First-principles data

SrCo3Ga2 [P6/mmm] by AM05 (remark: doubtful) -> net magnetization 0.26 μB per atom